## Pt2Cu3Fe4 (Imm2, no. 44)
EAM (force field) results
remark: doubtful: it relaxed to a cell whose proportions differ from the given one's by over 8%
bulk modulus: 152 GPa

## NbRhCu2Ni2 (Imm2)
DFT-PBEsol results
bulk modulus: 231 GPa

## Sc4RuCu2Zn (R-3m)
DFT-PBEsol results
bulk modulus: 105 GPa

## SrPb2N2 (P-3m1)
DFT-r2SCAN results
bulk modulus: 38 GPa

## GaAl2LuN4 (Cmmm, no. 65)
SevenNet-l3i5 (machine-learned potential) results
bulk modulus: 208 GPa

## Nb11Mo (Immm)
DFT-PBEsol results
bulk modulus: 189 GPa

## zirconium monoboride (Pnma, no. 62)
DFT-r2SCAN results
bulk modulus: 177 GPa

## Nb5WCo4 (P4/mmm), on the lattice of Nb5WMo4
DFT-PBEsol results
bulk modulus: 130 GPa